Simulation summary

Compound	Symmetry	Case	Method	DOS within ~0.4 eV of EF [states/eV per atom]
Ti₂Ni₃CuAl₂	P3m1	-	LDA	0.622
PtNi4CuAl6	P4mm	neutral Ni vacancy (site 3 of 4), 24-atom cell	mBEEF	0.340
NiCuAl₂	Fm-3m	point defect Au_Cu, 1/8 substitution	r²SCAN	0.227
TiTa3Nb2C3	P3m1	neutral Ta-on-Nb antisite (site 1 of 2), 36-atom cell	r2SCAN+D3(BJ)-ATM	0.446